| compound | symmetry | case | functional | energy of formation [eV] |
|---|---|---|---|---|
| Y3Pd4 intermetallic | R-3 | Pd_{Y}[0], 28-atom supercell, Y-rich conditions | PET-OMAD-S (machine-learned potential) | 3.12 |
| monoclinic hafnium dioxide | P21/c | H_{i}[0], 24-atom supercell, O-rich conditions | SevenNet-0+D3(BJ) (machine-learned potential) | 1.49 |